Simulation summary

Formula, Space group, Case, experiment, Method, Magnetic moment [μB per atom]
Fe1 Sb2, -, "thin (010)-oriented layer, roughly 10 Å in thickness, outermost Sb sites occupied by As", -, revPBE, 0.54
Al3 O6 Ti1, "R3, No. 146", -, -, WC, 0.10
Co1 Ge1 Mn1, "P63/mmc, No. 194", -, saturation moment per atom 0.92 μB (Ni2In type), PBEsol, 0.98
CrIBr2, -, sheet, -, vdW-DF2, 0.75
Ag1 Ni1, -, "thin (110)-oriented layer, ~8 Å thick", -, PBEsol, 0.19
MnSe, -, "(001) film, about 8 Å thick, with Zn for the outermost Mn", -, PBEsol, 0.73
O4 Ti1 V1, "Cmmm, No. 65", "(100) face, 12.9 Å thick", -, PBE, 0.17
SrCo2P2, I4/mmm, -, -, r2SCAN, 0.19
CuVOTe, P4/nmm, -, -, PBEsol, 0.52
Ni3 Pd2, "C2/m, No. 12", -, -, PBE, 0.55
CsCl-type SiCo, Pm-3m, -, -, WC, 0.26
Cr1 Se4 Ta1, "Pmn21, No. 31", "2D sheet, N = 2 layers", -, PBE, 0.46